Simulation summary

a-SiO2 (4.1 OH/nm²), tetrakis(dimethylamido)hafnium adsorbed on a full inhibitor layer of (3-aminopropyl)triethoxysilane (bound by APTES + H* → SiC7H18NO2* + C2H6O; 1.4 per nm²), supercell area of 1.45 nm² / optB88-vdW//r2SCAN+rVV10 (remark: not checked against measurements; one patch of a glass that a learned potential made; the slab has a lower form) / molecular adsorption energy (negative if bound): -0.97 eV
NH2⁻ formation from gaseous Sc(NH2)2 by electron-induced ion-pair dissociation, leaving Sc(NH2)⁺ / B2GP-PLYP-D3(BJ)//ωB97X-D3(BJ) (remark: not checked against measurements) / thermochemical threshold energy at 0 K: 9.49 eV
Pt(111)-supported Ir3 cluster, unreacted adsorbed state / r2SCAN+rVV10 (remark: this method missed its lab check; the program warned about an electronic state) / energy of the heaped or upright form less the flat-lying form: 1.12 eV
the reaction Si(CH3)(OC(CH3)(CHC(CH3)(O)))* → SiOC(CH3)(CHC(CH3)(O))* + CH3* on Ni(111) / harmonic transition-state theory on RPBE//rev-vdW-DF2 / log10 of the forward rate constant in s⁻¹ (200 °C): -2.1 / log10 of the forward rate constant in s⁻¹ (300 °C): 0.6 / log10 of the forward rate constant in s⁻¹ (400 °C): 2.4 / log10 of the backward rate constant in s⁻¹ (300 °C, per site at unit coverages): 7.9
gas-phase reaction Rh(thd)(cod) → Rh(thd) + cod, cod: 1,5-cyclooctadiene, thd: 2,2,6,6-tetramethyl-3,5-heptanedionato / ωB97M(2)//PBE0-D3(BJ) (remark: not checked against measurements; the functionals disagree widely; a ground state's spin is unsure) / bond dissociation enthalpy at 298 K: 403.9 kJ/mol
diamond cubic Si [Fd-3m], Au on Si's site next to interstitial F, charge -1, spin 1/2, about Cs symmetry, nucleus: Si with 4 Si at 2.36 Å, 3.8 Å from the atom with the most spin, mean of 2 alike / DD-PBE0 on HSE06 geometries (remark: sensitive to the k-mesh; rough, as it's sensitive to the k-mesh; the isotropic part lacks core polarization) / isotropic ²⁹Si hyperfine coupling a: -16.5 MHz / axial ²⁹Si hyperfine coupling b (A∥ = a + 2b): -2.23 MHz
clean TiN(100) surface, reaction HfCp2Cl2 → Hf(C5H5)2Cl* + Cl* (HfCp2Cl2 = dichlorobis(cyclopentadienyl)hafnium), 1.16 nm² supercell, gas pressure 10 Pa / transition-state theory on rev-vdW-DF2//r2SCAN+rVV10 (remark: this method missed its lab check on sticking probabilities) / log10 of the rate constant of the reaction from the adsorbed state in s⁻¹ (250 °C): 6.9
a-Si3N4 with an areal density of 4.3 per nm² for NH2 and 4.3 per nm² for NH, reaction Mo(CO)6 → Mo(CO)5* + CO at a full inhibitor layer of butanoic acid (bound by nPrCOOH + NH2* → C4H7O2* + NH3; 4.3 per nm²), less one molecule per cell,, supercell area of 1.16 nm² / HSE06-D3(BJ)//r2SCAN+rVV10 (remark: not checked against measurements; its edge-sharing tetrahedra may be unusually reactive; one patch of a glass that a learned potential made; the separated products may be too high; the slab has a lower form) / reaction energy (from the separated reactants to the separated products): 0.93 eV
dissociation of adsorbed AlHCl into adsorbed AlH and Cl on the Al/Sc-terminated Al3Sc(111) surface / harmonic transition-state theory on r2SCAN+rVV10//rev-vdW-DF2 (remark: the same calculation in rev-vdW-DF2 missed its lab check on barriers) / log10 of the forward rate constant in s⁻¹ (200 °C): 9.8 / log10 of the forward rate constant in s⁻¹ (300 °C): 10.3 / log10 of the forward rate constant in s⁻¹ (400 °C): 10.7 / log10 of the backward rate constant in s⁻¹ (300 °C, per site at unit coverages): 10.3
two-atom system of uncharged Xe and Hf in free space, lowest state identified, spin-unrestricted SCF / scalar-relativistic r2SCAN (remark: spin-contaminated, so the true ground state's may differ) / net number of unpaired spins (0.45 Å apart): 0.00 / net number of unpaired spins (1.5 Å apart): 0.00 / net number of unpaired spins (1.6 Å apart): 0.00 / net number of unpaired spins (1.8 Å apart): 2 / net number of unpaired spins (2 Å apart): 2 / net number of unpaired spins (2.2 Å apart): 2
Cl on O's site in amorphous In-Ga-Zn oxide (In:Ga:Zn = 2:1:2), at an O site originally bonded to Ga at 1.82 Å, In at 2.17 Å, In at 2.27 Å, In at 2.31 Å / HISS (remark: a learned potential made the glass; not checked against measurements; one site in one model) / transition level below conduction band (+1/-1): -0.80 eV
4H-SiC [P63mc], Ge on C's site, 4H polytype, hexagonal (h) C site, charge +2, 2 unpaired electrons, no free-carrier scattering, 1e20 defects/cm³, averaged over directions / PBEsol (partly with r2SCAN force constants) + T-matrix and Boltzmann transport (remark: the same calculation in r2SCAN missed its lab check on dopants that give free carriers; the defect's scattering is probably a little low; leaves out scattering by the defect's spin or reorientation; rough, as its electronic state depends on the k-points; the force constants are rough; sensitive to a small gap between the defect's levels) / lattice thermal conductivity at 200 K: 119 W/(m K) / lattice thermal conductivity at 400 K: 74.2 W/(m K) / lattice thermal conductivity at 600 K: 57.2 W/(m K)
gas-phase dissociative ionization e⁻ + MoCp2Br2 → MoCpBr2⁺ + Cp + 2 e⁻ / B2GP-PLYP-D3(BJ)//ωB97X-D3(BJ) (remark: not checked against measurements) / thermochemical threshold energy at 0 K: 10.28 eV
dissociation of adsorbed CH2CCH into CHCCH* and H* on Al-terminated RuAl(100) / RPBE//rev-vdW-DF2 (remark: not checked against measurements) / reaction energy (each species adsorbed separately): 0.39 eV
WZ Al0.67Sc0.33N(0001) between (0001)-oriented ruthenium plates with no voltage across them, single-domain film 8 cation planes thick, atomically sharp interfaces, less abundant cation ordered in zigzag chains, hexagonal close-packed ruthenium strained to match the film / TASK on r2SCAN+rVV10 geometries (remark: not checked against measurements) / out-of-plane electric field in the film (negative if it opposes the polarization): 1.7 MV/cm
dissociation of adsorbed P2 into 2 adsorbed P atoms on Al/Co-terminated CoAl(110) / harmonic transition-state theory on rev-vdW-DF2 (remark: this method missed its lab check on barriers; the saddle has no imaginary mode on a rigid slab) / log10 of the forward rate constant in s⁻¹ (200 °C): 10.9 / log10 of the forward rate constant in s⁻¹ (300 °C): 11.2 / log10 of the forward rate constant in s⁻¹ (400 °C): 11.4 / log10 of the backward rate constant in s⁻¹ (300 °C, per site at unit coverages): 4.6